First-principles data

## aqueous conversion of [Cu(C6H5O3)(H2O)4]⁺ (octahedral, doublet, ligand bound by 1 carbonyl O and 1 phenolic O) to [Cu(C6H5O3)(H2O)2]⁺ (square planar, doublet, ligand bound by 1 carbonyl O and 1 phenolic O), balanced by liquid water; ligand, in any protonation state: maltolate
LC-ωPBE-D3(BJ)/SMD//B3LYP-D4 with no outer waters results
remark: not checked against measurements
standard Gibbs free energy change at 25 °C: -7.9 kJ/mol

## Ga$_2$O$_3$ (amorphous), O atom (of a hydroxyl; neighbours Ga at 1.86 Å (which has 4 O), Ga at 1.91 Å (5 O); H at 0.991 Å; 0.99 Å from the defect) at interstitial H (charge -1; as a hydroxyl; nearest metals Ga at 2.5 Å, Ga at 2.5 Å, Ga at 2.7 Å, Ga at 3.2 Å and Ga at 3.2 Å)
r²SCAN results
remark: such values missed their lab check; a learned potential made the glass; metals trap two of the electrons
electric quadrupole coupling constant C_Q of the O-17 nucleus: 7.03 MHz
electric-field-gradient (EFG) asymmetry η: 0.79